Crystal & Space group & System & Method & Raman scattering efficiency of the strongest peak in the 120–400 cm⁻¹ range [10⁻⁹ per cm and steradian] & Total Raman scattering efficiency in the 120–400 cm⁻¹ range (excluding LO modes) [10⁻⁹ per cm and steradian] & Peak area of the strongest Raman mode in the 120–400 cm⁻¹ region normalized to the area of the entire spectrum [%] & Frequency of the highest optical mode at q = 0 neglecting LO–TO splitting [cm⁻¹] \\
\hline
KTh2V3O12 & C2/c & window: 120 400 & r2SCAN & 258.2 & 809.2 & 15 & 918 \\